DFT results

- AlHf3C2 MAX phase, neutral Hf vacancy (3-fold site), 36-atom cell, μ_i = μ_i(pure element): GGA-PBEsol formation enthalpy 5.92 eV
- scheelite-type BaWO4 (space group I41/a), neutral O interstitial, 24-atom cell, from the pure elements: r²SCAN formation enthalpy 1.18 eV
- Ca4PdAg (space group P4/mmm), neutral Ag-on-Pd antisite, 24-atom cell, from the pure elements: GGA-PBEsol formation enthalpy 1.03 eV
- Sr3Pt4Zn4 (space group I-42m), neutral Sr vacancy, 33-atom cell, from the pure elements: r²SCAN (remark: doubtful) formation enthalpy 3.44 eV
- Mo3Ti5N4 (space group Pmm2, orthorhombic), neutral interstitial Ti, 24-atom cell, μ_i = μ_i(pure element): r2SCAN+SOC (remark: doubtful: it includes the strain energy of another functional's geometry) formation enthalpy 4.56 eV
- Al8V4Sc (space group I4/mmm, tetragonal), neutral Al vacancy (12-fold site), 26-atom cell, μ_i = μ_i(pure element): r2SCAN+rVV10 formation enthalpy 3.14 eV
- KRbCs4Sb2 (space group P-6m2, hexagonal), neutral Sb vacancy (next to 8 Cs and 3 Rb), 32-atom cell, μ_i = μ_i(pure element): LDA (remark: doubtful: it includes the strain energy of another functional's geometry) formation enthalpy 2.96 eV
- Sn3Ge3Si4 (space group Cm, monoclinic), neutral Ge vacancy (next to 1 Ge, 1 Si and 2 Sn), 30-atom cell, μ_i = μ_i(pure element): GGA-PBEsol formation enthalpy 1.84 eV
- Zn5Cd3S5Se3 (space group Cm, monoclinic), neutral Zn vacancy (site 4 of 5), 32-atom cell, μ_i = μ_i(pure element): r²SCAN formation enthalpy 4.34 eV
- LaFe3B4O12 (space group R32), neutral Fe vacancy, 40-atom cell, from the pure elements: r2SCAN+rVV10 (remark: not the ground state; doubtful: it includes the strain energy of another functional's geometry) formation enthalpy 8.29 eV
- AlIn6P6As (space group R3m, rhombohedral), neutral interstitial Li, 42-atom cell, μ_i = μ_i(pure element): mBEEF (remark: doubtful: it includes the strain energy of another functional's geometry) formation enthalpy 0.30 eV
- Heusler LiNi2Ge (space group Fm-3m), neutral Ni-on-Ge antisite, 32-atom cell, from the pure elements: MS-B86bl (remark: doubtful: it includes the strain energy of another functional's geometry) formation enthalpy 1.91 eV
- TaWS3Se, neutral W vacancy in a sheet, 36-atom cell, from the pure elements: HSE06 (remark: doubtful: it includes the strain energy of another functional's geometry) formation enthalpy 5.65 eV
- RePuB2 (space group Pnma, orthorhombic), neutral Re vacancy, 32-atom cell, μ_i = μ_i(pure element): GGA-PBEsol formation enthalpy 2.60 eV
- Al4Ga3As7 (space group R3, rhombohedral), neutral As vacancy (site 3 of 3), 28-atom cell, μ_i = μ_i(pure element): rSCAN (remark: doubtful: it includes the strain energy of another functional's geometry) formation enthalpy 4.70 eV
- In2Ga2Al3N7 (space group Cm), neutral Al-on-In antisite (site 1 of 2), 28-atom cell, from the pure elements: LDA (remark: doubtful: it includes the strain energy of another functional's geometry) formation enthalpy -2.96 eV
- Cu2BaGeS3Se (space group P1, triclinic), neutral Se vacancy, 32-atom cell, μ_i = μ_i(pure element): GGA-PBEsol formation enthalpy 1.52 eV
- Cu4Au (space group Immm, orthorhombic), neutral Au-on-Cu antisite defect (next to 1 Au and 11 Cu), copper-rich, 35 atoms/cell: GGA-PBEsol formation enthalpy -0.06 eV
- GaY3Si3 (space group Imm2, orthorhombic), neutral Ga-on-Si antisite defect (3-fold site), 35-atom cell, μ_i = μ_i(pure element): r2SCAN+SOC (remark: doubtful: it includes the strain energy of another functional's geometry) formation enthalpy -0.15 eV
- Pd3Sb2S2 (space group I213, cubic), neutral Sb vacancy, 28-atom cell, μ_i = μ_i(pure element): WC (remark: doubtful: it includes the strain energy of another functional's geometry) formation enthalpy 1.10 eV
- strontium disulfide (space group C2/c, monoclinic), neutral S vacancy, strontium-rich, 24 atoms/cell: r2SCAN+D3(BJ)-ATM formation enthalpy -1.55 eV
- AlGa2N3 (space group Pm, monoclinic), neutral N vacancy (site 6 of 6), 24-atom cell, μ_i = μ_i(pure element): LAK (remark: doubtful: it includes the strain energy of another functional's geometry) formation enthalpy 4.04 eV
- In7As5Sb2 (space group Immm, orthorhombic), neutral As vacancy (site 1 of 3), 28-atom cell, μ_i = μ_i(pure element): HSE06 (remark: doubtful: it includes the strain energy of another functional's geometry) formation enthalpy -0.23 eV
- InGa2AsSb2 (space group Pm), neutral Ga vacancy (site 1 of 4), 24-atom cell, from the pure elements: r²SCAN formation enthalpy 2.24 eV